Simulation summary

r2SCAN predicts that ZrPtZn2 in F-43m has a unscreened plasma energy of free electrons of 2.95 eV, a lowest plasmon of 14.43 eV, a plasmonic quality −ε1/ε2 at 633 nm of 0.10, a sunlight absorbed by an opaque piece of 47 %, a daylight through a 10 nm film of 27 % and a mean interband ε2 from 800 to 2500 nm of 22.

r2SCAN predicts that YRhInAl4 in P4/mmm, tetragonal has a unscreened plasma energy of free electrons of 4.73 eV, a least unscreened plasma energy over polarisations of 3.42 eV, a lowest plasmon of 14.95 eV, a sunlight absorbed by an opaque piece of 46 %, a daylight through a 10 nm film of 23 % and a width of hyperbolic range of 0.00 eV.